At the ωB97M-V/SMD//B3LYP-D4 level, In–P oxidation by H₂O₂(aq) in InP modeled as the InCl₂(H₂O)-PH₂ cluster (with 3 extra water molecules treated explicitly, 1 mol L⁻¹ etchant, oxidation via a multistep mechanism) (remark: this method missed its lab check; includes the metal's uptake of water; the metal may hold too few waters) shows a ΔE_TS2 vs. isolated reactants, In-O formation + H transfer of 18.9 kJ mol⁻¹. At the ωB97M-V/SMD//B3LYP-D4 level, the aqueous cleavage of the Si-Si bond of Si(OH)-Si at a corner of a ten-atom cage cut from silicon and capped with H, as on a (111) face (a cluster model of silicon) by HF2⁻ with NH4⁺ (3 further explicit waters, etchant at 1 mol/L, its parts already together, associative path) (remark: this method missed its lab check; no saddle was found, so a constrained structure stands in for it) shows a TS2 electronic energy relative to the reactant asymptote, Si-Si cleavage with H transfer of 8.2 kJ mol⁻¹.